Simulation summary

Q: What does DFT-r2SCAN give for S at the Σ3 (111)[1-10] symmetric tilt grain boundary in fcc Rh (substituting for Rh on the boundary plane, one solute atom per 0.75 nm²) (remark: this method missed its lab check)?
A: The segregation energy from substitutional solution in bulk rhodium (negative when the solute is bound) is -0.08 eV.